Calculated properties

Li solute at the CSL-matched Cu(111)‖Ru(0001) interface, solute coverage 1 atom per 0.72 nm², 13:12 coincidence cell, 16.1° rotation, Ru strained -2.7% and -2.7% by RPBE (remark: the same calculation in r2SCAN missed its lab check; an idealized interface, with no sites tried inside the Ru; the conductor would break within itself first) => effect of solute on work of separation, per solute atom, Rice-Wang (positive = cohesion-enhancing, negative = embrittling), Cu-side fracture surface carrying the solute -0.26 eV
substitutional Mg on a Ti site at the C54 TiSi2(001)/Si-terminated 3C-SiC(111) coincidence interface, one solute atom per 0.59 nm², matched at 3:7 surface cells, rotated by 10.7°, SiC strained by 1.6% and 1%, with a the shortest axis and c the longest by RPBE (remark: the same calculation in r2SCAN missed its lab check; an idealized interface, with no sites tried inside the SiC; includes a transfer of charge that parted faces wouldn't have) => effect of solute on work of separation, per solute atom, Rice-Wang (positive = cohesion-enhancing, negative = embrittling), SiC-side fracture surface carrying the solute -1.14 eV
Zn at the Rh(111)/TaN(0001) coincidence interface with Ta-terminated WC-type TaN, area per solute 1.00 nm², supercell with 16:13 surface cells, rotation angle 13.9°, in-plane strains in TaN of 1.5% and 1.5% by GGA-PBEsol (remark: the same calculation in r2SCAN missed its lab check; an idealized interface, with no sites tried inside the TaN; the conductor would break within itself first) => effect of solute on work of separation, per solute atom, Rice-Wang (positive = cohesion-enhancing, negative = embrittling), TaN-side fracture surface carrying the solute 0.07 eV
lanthanum at the coincidence-lattice interface of copper (111) with the nitrogen-terminated (111) face of TiN, area per solute 0.66 nm², supercell with 4:3 surface cells, rotation angle 30°, in-plane strains in TiN of -2.4% and -2.4% by GGA-PBEsol (remark: the same calculation in r2SCAN missed its lab check; an idealized interface, with no sites tried inside the TiN; may depend strongly on the coverage; the two sides sheared, so it depends on the coverage) => effect of solute on work of separation, per solute atom, Rice-Wang (positive = cohesion-enhancing, negative = embrittling), Cu-side fracture surface carrying the solute -1.06 eV
Ta_Al at the Σ3 (111)[1-10] STGB in CsCl-type NiAl, areal solute density 1/0.57 nm⁻² by GGA-PBEsol (remark: not checked against measurements; the fracture surfaces are metastable) => effect of solute on work of separation, per solute atom, Rice-Wang (positive = cohesion-enhancing, negative = embrittling), without solute rearrangement to other surface sites 1.30 eV
P substituting for Mo at the coincidence interface of tetragonal MoSi2(110) with N-terminated WC-type TaN(0001), one solute atom per 0.71 nm², matched at 4:9 surface cells, rotated by 0.1°, TaN strained by 2.8% and 2.5% by RPBE (remark: the same calculation in r2SCAN missed its lab check; an idealized interface, with no sites tried inside the TaN; the fracture surfaces are metastable) => effect of solute on work of separation, per solute atom, Rice-Wang (positive = cohesion-enhancing, negative = embrittling), TaN-side fracture surface carrying the solute -1.67 eV
Ta substituting for Si at the coincidence interface of Si-terminated CoSi2(111) with Ta-terminated WC-type TaN(0001), area per solute 0.86 nm², supercell with 7:12 surface cells, rotation angle 10.9°, in-plane strains in TaN of -2.2% and -2.2% by r²SCAN (remark: this method missed its lab check; an idealized interface, with no sites tried inside the TaN; the conductor would break within itself first) => effect of solute on work of separation, per solute atom, Rice-Wang (positive = cohesion-enhancing, negative = embrittling), TaN-side fracture surface carrying the solute 3.42 eV, ΔW_sep/A, solute on the TaN fracture surface 0.64 J m⁻²
C at the [1-10] Σ19 (116) symmetric tilt grain boundary in bcc W, areal solute density 1/0.62 nm⁻² by r²SCAN (remark: only its sign was checked against measurements; the host has moments that may be an artifact) => effect of solute on work of separation, per solute atom, Rice-Wang (positive = cohesion-enhancing, negative = embrittling), without solute rearrangement to other surface sites -0.25 eV, areal change in separation energy caused by the solute, with no solute rearrangement to other sites on the fracture surface -0.06 J m⁻²
Mn_Al at the Σ3 (112)[1-10] STGB in CsCl-type IrAl, areal solute density 1/0.88 nm⁻² by GGA-PBEsol (remark: not checked against measurements) => solute-induced change in the work of separation per solute atom in the Rice-Wang model, lowest-energy site on either fracture surface (negative = embrittling) 0.58 eV
Ru substituting for Ti at the coherent interface of C54 TiSi2(001) with O-terminated α-quartz SiO2(0001), one solute atom per 0.59 nm², matched at 1:1 surface cells, rotated by 0.1°, SiO2 strained by -2.9% and -3.4%, with a the shortest axis and c the longest by GGA-PBEsol (remark: the same calculation in r2SCAN missed its lab check; an idealized interface, with no sites tried inside the SiO2; the conductor would break within itself first; the fracture surfaces are metastable; the bare oxygen-rich face may have a lower form) => effect of solute on work of separation, per solute atom, Rice-Wang (positive = cohesion-enhancing, negative = embrittling), TiSi2-side fracture surface carrying the solute -0.42 eV
Pd at the Cu/rock-salt TaN coincidence interface (Cu(111) ∥ TaN(111), Ta-terminated), area per solute 0.72 nm², supercell with 13:9 surface cells, rotation angle 13.9°, in-plane strains in TaN of -2.3% and -2.3% by r²SCAN (remark: this method missed its lab check; an idealized interface, with no sites tried inside the TaN; the partner has distorted; the conductor would break within itself first) => effect of solute on work of separation, per solute atom, Rice-Wang (positive = cohesion-enhancing, negative = embrittling), TaN-side fracture surface carrying the solute -0.64 eV, ΔW_sep/A, solute on the TaN fracture surface -0.14 J m⁻²
Ir (fcc) sigma-9 (114)[1-10] symmetric tilt boundary containing Mg, areal solute density 1/1.25 nm⁻² by RPBE (remark: only its sign in r2SCAN was checked against measurements; the parted cell's thin grains changed as it relaxed) => solute-induced change in the work of separation per solute atom in the Rice-Wang model, lowest-energy site on either fracture surface (negative = embrittling) -0.50 eV
Cu substituting for Al at the NiAl(110)/Ta-terminated WC-type TaN(0001) coincidence interface, area per solute 1.51 nm², supercell with 13:20 surface cells, rotation angle 16.1°, in-plane strains in TaN of 1.5% and -0.6% by GGA-PBEsol (remark: the same calculation in r2SCAN missed its lab check; an idealized interface, with no sites tried inside the TaN; the conductor would break within itself first) => effect of solute on work of separation, per solute atom, Rice-Wang (positive = cohesion-enhancing, negative = embrittling), NiAl-side fracture surface carrying the solute 0.65 eV
interstitial N in the Σ11 (113)[1-10] symmetric tilt GB of CaF2-structured NiSi2, areal solute density 1/0.72 nm⁻² by r²SCAN (remark: not checked against measurements; may depend strongly on the coverage; the cut leaves faces that lie above the crystal's plain ones) => effect of solute on work of separation, per solute atom, Rice-Wang (positive = cohesion-enhancing, negative = embrittling), without solute rearrangement to other surface sites -0.43 eV, areal change in separation energy caused by the solute, with no solute rearrangement to other sites on the fracture surface -0.10 J m⁻²
manganese substituted on an Si site at the coincidence interface of tetragonal MoSi2(110) with Si-terminated 3C-polytype SiC(111), area per solute 0.71 nm², supercell with 4:9 surface cells, rotation angle 0.1°, in-plane strains in SiC of -2% and -2.3% by GGA-PBEsol (remark: the same calculation in r2SCAN missed its lab check; an idealized interface, with no sites tried inside the SiC) => effect of solute on work of separation, per solute atom, Rice-Wang (positive = cohesion-enhancing, negative = embrittling), MoSi2-side fracture surface carrying the solute -0.23 eV
Ca at the coincidence interface of Cu(111) with bcc Ta(110), one solute atom per 0.78 nm², matched at 14:10 surface cells, rotated by 10.2°, Ta strained by 3.1% and -2.7% by GGA-PBEsol (remark: the same calculation in r2SCAN missed its lab check; an idealized interface, with no sites tried inside the Ta; the conductor would break within itself first) => effect of solute on work of separation, per solute atom, Rice-Wang (positive = cohesion-enhancing, negative = embrittling), Cu-side fracture surface carrying the solute -1.91 eV
Zr substituting for Cu at the coincidence interface of Al-terminated θ-CuAl2(001) with two sheets of graphene, interfacial area of 1.08 nm² per solute, 3:20 surface-cell matching, rotated 15°, strains of 3.5% and -0.4% applied to the graphene by rev-vdW-DF2 (remark: the same calculation in r2SCAN missed its lab check; an idealized interface, with no sites tried inside the graphene; a lower, rearranged form isn't counted) => effect of solute on work of separation, per solute atom, Rice-Wang (positive = cohesion-enhancing, negative = embrittling), CuAl2-side fracture surface carrying the solute -0.11 eV
Mn segregated to the coincidence interface between Ir(111) and N-terminated wurtzite AlN(000-1), area per solute 0.77 nm², supercell with 4:3 surface cells, rotation angle 30°, in-plane strains in AlN of 1% and 1% by r²SCAN (remark: this method missed its lab check; an idealized interface, with no sites tried inside the AlN; the fracture surfaces are metastable) => effect of solute on work of separation, per solute atom, Rice-Wang (positive = cohesion-enhancing, negative = embrittling), Ir-side fracture surface carrying the solute -0.21 eV, solute-induced change in work of separation, with the solute on the Ir side after fracture -0.04 J m⁻²
W at the coincidence interface of Rh(111) with β-Si3N4(0001), one solute atom per 1.56 nm², matched at 25:3 surface cells, rotated by 30°, Si3N4 strained by 2% and 2% by r²SCAN (remark: this method missed its lab check; an idealized interface, with no sites tried inside the Si3N4; the host has moments that may be an artifact; the fracture surfaces are metastable; includes a transfer of charge that parted faces wouldn't have) => effect of solute on work of separation, per solute atom, Rice-Wang (positive = cohesion-enhancing, negative = embrittling), Si3N4-side fracture surface carrying the solute 3.06 eV, ΔW_sep/A, solute on the Si3N4 fracture surface 0.31 J m⁻²
Cl atom replacing Si at the coincident-lattice interface between tetragonal MoSi2(110) and the N-terminated (000-1) face of wurtzite AlN, area per solute 0.71 nm², supercell with 4:9 surface cells, rotation angle 0.1°, in-plane strains in AlN of -2.8% and -3.1% by RPBE (remark: the same calculation in r2SCAN missed its lab check; an idealized interface, with no sites tried inside the AlN; the conductor would break within itself first; the fracture surfaces are metastable; includes a transfer of charge that parted faces wouldn't have) => effect of solute on work of separation, per solute atom, Rice-Wang (positive = cohesion-enhancing, negative = embrittling), AlN-side fracture surface carrying the solute -1.55 eV
interstitial H at the coincidence interface of Si-terminated NiSi2(111) with O-terminated α-quartz SiO2(0001), area per solute 0.88 nm², supercell with 7:4 surface cells, rotation angle 19.1°, in-plane strains in SiO2 of 2.4% and 2.4% by r²SCAN (remark: this method missed its lab check; an idealized interface, with no sites tried inside the SiO2; the partner has distorted; the conductor would break within itself first; the bare oxygen-rich face may have a lower form) => effect of solute on work of separation, per solute atom, Rice-Wang (positive = cohesion-enhancing, negative = embrittling), NiSi2-side fracture surface carrying the solute -0.40 eV, ΔW_sep/A, solute on the NiSi2 fracture surface -0.07 J m⁻²
Ru_Co at the Σ3 (112)[1-10] STGB in fluorite-structured CoSi2, areal solute density 1/1.04 nm⁻² by RPBE (remark: not checked against measurements; the fracture surfaces are metastable) => effect of solute on work of separation, per solute atom, Rice-Wang (positive = cohesion-enhancing, negative = embrittling), without solute rearrangement to other surface sites 0.45 eV
Cr solute at the Σ13 (431)/[-111] symmetrical tilt grain boundary of bcc Mo, areal solute density 1/1.01 nm⁻² by RPBE (remark: only its sign in r2SCAN was checked against measurements) => solute-induced change in the work of separation per solute atom in the Rice-Wang model, lowest-energy site on either fracture surface (negative = embrittling) 0.31 eV
W on the Al sublattice at the Σ9 (221)[1-10] symmetric tilt GB of CsCl-ordered RuAl, areal solute density 1/0.80 nm⁻² by GGA-PBEsol (remark: not checked against measurements; the fracture surfaces are metastable) => solute-induced change in the work of separation per solute atom in the Rice-Wang model, lowest-energy site on either fracture surface (negative = embrittling) -0.28 eV